At the LDA on rescaled PBEsol geometries level, the solute Co on the (0001) surface of Ru (space group P63/mmc) (unreconstructed, with the A step (close-packed, with a square microfacet), on the vicinal (01-19) surface with terraces 10.5 Å wide on average, between A and B steps in turn, one Co per 8.1 Å of step, with Co in place of a top-layer Ru atom in the terrace's middle) shows a magnetic moment of Co of 0.6 μB.

At the PBEsol on r2SCAN geometries level, vacancy-assisted Co migration in platinum dialuminide (space group Fm-3m, cubic) (substituting for Al, as a complex with a vacant Al site) shows a magnetic moment of Co (in the lowest state) of 0 μB.

At the optB86b-vdW on r2SCAN geometries level, vacancy-assisted Co migration in iridium oxide (space group P4$_2$/mnm, tetragonal) (substituting for Ir, as a complex with a vacant Ir site) shows a magnetic moment of Co (at the transition state) of 0.05 μB.